* inward migration of atomic nitrogen at the (110) surface of copper, 1.8 N atoms/nm², from its most stable site up to 2.15 Å deep to that 2.15 to 4.3 Å deep: r2SCAN+rVV10 on rescaled rev-vdW-DF2 geometries (remark: the same calculation in rev-vdW-DF2 missed its lab check; a host atom moved far off its site; a whole plane shifted sideways, so it may depend on the slab's size) overall barrier height excluding zero-point energy 1.19 eV
* a-SiO₂ surface with an areal OH density of 4.1 × 10¹⁴ cm⁻², reaction O-H* + O-Y(MeCp)2* → (O)2Y(MeCp)* + MeCpH (later ligand exchange; following O-H* + Y(MeCp)3 → O-Y(MeCp)2* + MeCpH; the grafted Y is bonded to one O and one OH of the surface), 1.45 nm² cell: r2SCAN+rVV10 (remark: this method missed its lab check on barriers; one patch of a glass that a learned potential made; the path ends above the lowest product, and the step's own rise may be far lower) overall Ea (max. rise from any state to a later state, incl. desorption) 1.94 eV
* B diffusion away from the bulk at the Al-terminated Al₃Ti(110) surface, 1.4 B atoms/nm², from its most stable site 2.15 to 5 Å deep to that up to 2.15 Å deep: r2SCAN+rVV10 on rescaled rev-vdW-DF2 geometries (remark: not checked against measurements) overall barrier height excluding zero-point energy 1.33 eV
* (0001) LaF₃, ligand transfer F* + HI → I* + HF, which hands I to a top La atom (originally bonded to 9 F), 1.33 nm² cell: rev-vdW-DF2//r2SCAN+rVV10 (remark: r2SCAN+rVV10 missed its lab check on barriers; a higher saddle may lie on the way; a lower path may exist; a more strongly bound state lies off this path; other bonds change too; the saddle may be that of another motion) overall activation barrier including product desorption (maximum energy increase from any state to a subsequent one) 0.46 eV
* inward migration of atomic fluorine at the (100) surface of rhodium, 1.7 F atoms/nm², from its most stable site on the surface to that 2.15 to 4.3 Å deep: RPBE on rescaled rev-vdW-DF2 geometries (remark: not checked against measurements; the saddle leads to a state with a displaced host atom) overall barrier height excluding zero-point energy 5.29 eV
* hydroxylated α-Al₂O₃(0001) with 15.3 bridging OH/nm², reaction O-H* + SiMe3(OEt) → O-SiMe3* + EtOH (first ligand exchange), 1.37 nm² cell: rev-vdW-DF2//r2SCAN+rVV10 (remark: r2SCAN+rVV10 missed its lab check on barriers; the path ends above the lowest product, and the step's own rise may be far lower) effective energy barrier including the desorption step (largest climb from any state to any later state) 2.24 eV
* upward diffusion of subsurface fluorine at the Ni/Si-terminated (010) facet of NiSi, axes b < a < c, the most weakly bound atom of an adsorbed layer of 5.2 F atoms/nm² (3 per cell), with the others left on the surface, from its most stable site 2.15 to 4.3 Å deep to that up to 2.15 Å deep: r2SCAN+rVV10 on rescaled rev-vdW-DF2 geometries (remark: not checked against measurements; a whole plane shifted sideways, so it may depend on the slab's size) overall barrier height excluding zero-point energy 0.85 eV
* amorphous-phase HfO₂, θ(F) = 6.7 nm⁻², ligand transfer F* + SiHCl(CH3)2 → Cl* + SiHF(CH3)2, which hands Cl to a top Hf atom (originally bonded to 5 F and 1 O), 1.19 nm² cell: HSE06-D3(BJ)//r2SCAN+rVV10 (remark: r2SCAN+rVV10 missed its lab check on barriers; a higher saddle may lie on the way; a more strongly bound state lies off this path; one patch of a glass that a learned potential made; the barrier may be largely the molecule's release from another site; the surface is metastable, as it has a lower form) overall activation barrier including product desorption (maximum energy increase from any state to a subsequent one) 1.22 eV